Within PBEsol, BiPTa2O4Se4 (Cm) is found to have a crystallographic density Dx of 6.673 g/cm3, a mean NN distance of 2.117 Å, a cell length a of 11.45 Å, a cell parameter along the b axis of 6.841 Å, a lattice parameter c of 7.176 Å and an angle β between the conventional lattice vectors a and c of 119.7 deg.
Cd2PbHg3S3Se3 (P31m) was studied in LDA, where its crystallographic density Dx equals 6.948 g/cm3, its mean NN distance equals 2.554 Å, its cell length a equals 7.446 Å, its lattice parameter c equals 6.803 Å, its avg. distance from Cd to its 4 NNs equals 2.513 Å and its avg. distance from Pb to its 4 NNs equals 2.832 Å.
HfTiZr2O8 (P-42m) was studied in PBEsol, where its crystallographic density Dx equals 6.974 g/cm3, its mean NN distance equals 1.984 Å, its cell length a equals 5.043 Å, its lattice parameter c equals 5.025 Å, its avg. distance from Hf to its 4 NNs equals 2.069 Å and its avg. distance from Ti to its 4 NNs equals 1.855 Å.
HfZr2W3N6 (P3) was studied in PBEsol, where its crystallographic density Dx equals 12.09 g/cm3, its mean NN distance equals 2.110 Å, its cell length a equals 5.203 Å, its lattice parameter c equals 5.841 Å, its avg. distance from Zr to its 3 NNs equals 2.164 Å and its avg. distance from Hf to its 3 NNs equals 2.087 Å.